Simulation summary

- α-Ga2O3 (R-3c) with Sb on 6.25% of the Ga sites (2.6×10²¹ cm⁻³), periodic array of neutral dopants, at the undoped r2SCAN lattice: r²SCAN (remark: not checked against measurements) mean linear strain ε_lin if the fixed-cell constraint were released 1.020 %, lattice strain Δc/c₀ at zero stress 0.259 %, strain ⊥ c expected on cell optimisation 1.401 %, dopant lattice expansion coefficient β = (Δa/a)/N 3.94 Å³, computed change in E_g due only to the lattice strain from the dopants -0.358 eV
- pristine Cu(100) after an uptake of 7.9 Cl atoms nm⁻², recoil ejection of Cl from the surface, PKA: outermost Cl with 4 Cl–Cu bonds to the surface, E_PKA = 3.582 eV, direction: outward normal, cell: 1.01 nm², temperature: 0 K, one trajectory: r2SCAN molecular dynamics magnetization integrated over the atomic spheres of the Cl at 13.54 fs 0.00 μB, magnetization integrated over the atomic spheres of the Cl at 25.32 fs 0.00 μB, magnetization integrated over the atomic spheres of the Cl at 42.02 fs 0.00 μB, magnetization integrated over the atomic spheres of the Cl at 62.39 fs 0.00 μB, magnetization integrated over the atomic spheres of the Cl at 82.54 fs 0.00 μB, magnetization integrated over the atomic spheres of the Cl at 109.22 fs 0.00 μB